Calculated properties

rock salt AlN with Mg on 16.7% of the cation sites and Zr on 16.7% of the cation sites, stress-free, one quasi-random Al32Mg8Zr8N48 cell by HSE06 on r2SCAN+rVV10 geometries (remark: the same calculation in r2SCAN+rVV10 missed its lab check) => energy relative to the wurtzite-type (B4) structure 138.6 meV per formula unit
Mg/O co-doped AlN (2.08% Mg on metal sites, 2.08% O on anion sites) constrained to the flat-layered hexagonal geometry, fully relaxed Al47MgN47O supercell, one special quasi-random structure by r2SCAN+rVV10 (remark: not checked against measurements) => energy relative to the wurtzite-type (B4) structure 206.0 meV per formula unit
Zn/Nb co-doped zinc-blende GaN (16.7% Zn and 8.33% Nb, as fractions of cation sites), fully relaxed Ga36Zn8Nb4N48 supercell, one special quasi-random structure by PBEsol (remark: not checked against measurements) => energy relative to the wurtzite-type (B4) structure 55.2 meV per formula unit
layered hexagonal phase of GaN containing calcium at 16.7% and germanium at 16.7% of the cation sites, constrained to stay flat, fully relaxed Ga32Ca8Ge8N48 supercell, one special quasi-random structure by LDA (remark: not checked against measurements) => energy relative to the wurtzite-type (B4) structure 366.5 meV per formula unit
halite-type AlN with chromium replacing 16.7% of the host cations, fully relaxed Al40Cr8N48 supercell, one special quasi-random structure by LDA (remark: the same calculation in r2SCAN+rVV10 missed its lab check; an electronic state is unsure) => energy relative to the wurtzite-type (B4) structure -27.8 meV per formula unit
Mg/V co-doped zinc-blende AlN (4.17% Mg and 2.08% V, as fractions of cation sites), fully relaxed Al45Mg2VN48 supercell, one special quasi-random structure by PBEsol (remark: not checked against measurements) => energy relative to the wurtzite-type (B4) structure 55.2 meV per formula unit
scandium-doped zinc blende GaN, 25 at.% on the cation sublattice, fully relaxed Ga36Sc12N48 supercell, one special quasi-random structure by PBEsol (remark: not checked against measurements) => energy relative to the wurtzite-type (B4) structure 46.8 meV per formula unit
rock-salt GaN with 12.5% Ti substitution and 4.17% compensating cation vacancies (both per cation site), fully relaxed Ga40Ti6N48 supercell, one special quasi-random structure by r2SCAN+rVV10 (remark: this method missed its lab check) => energy relative to the wurtzite-type (B4) structure 626.8 meV per formula unit
scandium-doped zinc blende AlN, 50 at.% on the cation sublattice, fully relaxed Al24Sc24N48 supercell, one special quasi-random structure by HSE06 on r2SCAN+rVV10 geometries (remark: not checked against measurements) => energy relative to the wurtzite-type (B4) structure 34.2 meV per formula unit
zinc-doped cubic rocksalt GaN (12.5% of cation sites) with a compensating nitrogen deficiency of 4.17% of the N sites, fully relaxed Ga42Zn6N46 supercell, one special quasi-random structure by LDA (remark: the same calculation in r2SCAN+rVV10 missed its lab check) => energy relative to the wurtzite-type (B4) structure 742.2 meV per formula unit
halite-type Zn0.67Mg0.33O with strontium replacing 8.33% of the host cations, fully relaxed Zn28Mg16Sr4O48 supercell, one special quasi-random structure by HSE06 on r2SCAN+rVV10 geometries (remark: the same calculation in r2SCAN+rVV10 missed its lab check) => energy relative to the wurtzite-type (B4) structure 129.8 meV per formula unit
B-doped layered hexagonal GaN (25% of cation sites, layers held flat), fully relaxed Ga36B12N48 supercell, one special quasi-random structure by r2SCAN+rVV10 (remark: not checked against measurements) => energy relative to the wurtzite-type (B4) structure 344.6 meV per formula unit